First-principles data

Ni6SnSe2 [I4mm], (100) facet, t_film = 7.3 Å by SOGGA → average DOS within approximately ±0.2 eV of the Fermi level 0.819 states/eV per atom
WRh [Pmma], (100) facet, t_film = 6.6 Å by r2SCAN → average nearest-neighbour interatomic distance 2.655 Å, film thickness (nucleus to nucleus) 4.368 Å, smallest interatomic separation 2.636 Å
In4Ga3AlSe8 [P-42m] by r2SCAN → average DOS within approximately ±0.4 eV of the Fermi level 0.118 states/eV per atom
MAX-phase Ti2AlN by r2SCAN+rVV10 → theoretical band-gap energy 0.00 eV [lab value: band gap = 0 eV (MAX phase, a metal, no gap)]